Simulation summary

4H-SiC in P63mc, chromium interstitial (Cr_i), 4H, q = +1, 1 unpaired spin(s) by GGA-PBEsol => Cr-C bond length (3 nearest C atoms) 2.12 angstrom, stretching force constant between chromium and each of its 3 nearest carbon atoms 8.5 eV/Å², Cr-Si bond length (3 nearest Si atoms) 2.13 angstrom, stretching force constant between chromium and each of its 3 nearest silicon atoms 13.9 eV/Å², Cr–C distance (4th to 6th nearest C atoms) 2.26 angstrom, Cr–C stretching force constant for the 4th to 6th nearest C atoms 3.7 eV/Å²